Calculated properties

MgCdZn2TeSe3 [Cm, no. 8] was studied in r2SCAN+D3(BJ), where its calculated band-gap energy equals 1.73 eV. Sr2Al2Si2PN5 [P1, no. 1] was studied in vdW-DF3-opt1, where its mh* (harmonic average over directions) equals 0.888 m₀. Within r²SCAN, Ca3Zn3BiSb2H3 [R3] is found to have a heat of formation of -0.60 eV per atom. Within r2SCAN+rVV10, Ba2AlBiO6 [Fm-3m, no. 225] is found to have a volume per atom of 13.3 Å3/atom. Within PBEsol, AgIr7 [P4/mmm, no. 123] (-0.5% biaxial strain in the (110) plane) is found to have a near-Fermi-level density of states (DOS, window half-width ≈ 0.2 eV) of 0.850 states/eV per atom, a ΔE vs. the undeformed cell of 1.212 meV/atom and a mean in-plane stress σ∥ (positive = tensile) of -2.767 GPa. TaTiMoRh [P4mm, no. 99] was studied in PBEsol, where its calculated band-gap energy equals 0.00 eV. Within HSE12+SOC, MgLaPdSi2 [I-4m2, no. 119] is found to have a calculated band-gap energy of 0.00 eV. Sr2Cr3As2O2 [I-4m2, no. 119] (at 12 GPa) was studied in PBEsol+SOC, where its net spin moment equals 0.34 μB/atom. Fe7Pt [Im-3m, no. 229] (on the lattice of Fe7Ni) was studied in LDA, where its near-Fermi-level density of states (DOS, window half-width ≈ 0.2 eV) equals 1.277 states/eV per atom, its spin polarization near the Fermi level equals -8.61 % and its maximum atom-resolved spin moment equals 2.020 μB. gahnite (ZnAl2O4) (-2.25% uniaxial strain along [110], other dimensions held) was studied in r²SCAN, where its calculated minimum vertical band gap equals 4.838 eV. Nb3CrMo4 [P4/mmm, no. 123] was studied in PBEsol, where its C33 equals 405.3 GPa, its C44 equals 64.65 GPa, its isotropic Poisson ratio (VRH) equals 0.339, its longitudinal acoustic velocity (polycrystalline average) equals 6.106 km s⁻¹, its polycrystalline shear wave velocity equals 3.017 km s⁻¹ and its Debye temperature derived from elastic moduli equals 403.7 K. Within r²SCAN, Ba3SrSn2S8 [C2, no. 5] is found to have a calculated band-gap energy of 3.00 eV. In the lab, unstrained Ga2O3 (C2/m) shows a band gap of 4.9 eV (direct). Ga2O3 [Pnma, no. 62] (on the lattice of Sc2O3) was studied in WC (remark: doubtful: the cells may differ in a second way, such as a distortion that only some of them made, so their differences needn't come from the stated change), where its calculated band-gap energy equals 0.92 eV. BaMnFeP2 [I-4m2, no. 119] was studied in r²SCAN (remark: doubtful), where its spin polarization near the Fermi level equals 66.26 % and its maximum atom-resolved spin moment equals 3.577 μB. Within r²SCAN, La4CuIn3 [Pmm2, no. 25] (+0.5% uniaxial strain along [010]) (remark: without LO-TO splitting) is found to have a top zone-centre optical mode of 163 cm-1. Within r²SCAN, SrMgRh2Ge2 [P-3m1, no. 164] is found to have an electrical resistivity at 300 K of 21.0 μΩ-cm. Within PBEsol, TiSiC2 [P-4m2, no. 115] (-1% uniaxial strain along [110]) is found to have a volume per atom of 11.6 Å3/atom. Within r²SCAN, Ag2SbTe [P-6m2, no. 187] (remark: doubtful) is found to have a Fermi velocity averaged over the Fermi surface of 7.793 10⁵ m/s. CoPtSi4 [P4/mmm, no. 123] (at 12 GPa) was studied in LAK, where its volume per atom equals 13.4 Å3/atom. Within PBEsol+D3, Ca2SiF8 [C2/m] (remark: without LO-TO splitting) is found to have a top zone-centre optical mode of 827 cm-1. cubic perovskite SrSiO3 (-0.8% uniaxial strain along [110]) was studied in LDA, where its ΔE vs. the undeformed cell equals 0.838 meV/atom and its uniaxial stress σ (positive in tension) equals -3.506 GPa. Within PBEsol, ZrSeTe [F-43m] (remark: doubtful: two programs disagree under PBEsol) is found to have a volume per atom of 27.9 Å3/atom. Within TPSS, Cd4HgSTe4 [R3m] (remark: doubtful: the gap is so narrow that the bands may be crossed or inverted) is found to have a calculated minimum vertical band gap of 0.140 eV. As measured, unstrained Cu2ZnGeS4 (stannite, I-42m) has a band gap of 2.25 eV (300 K, direct). Within r²SCAN, stannite Cu2ZnGeS4 [I-42m] (-1% biaxial strain in the (001) plane) is found to have a calculated minimum vertical band gap of 0.821 eV.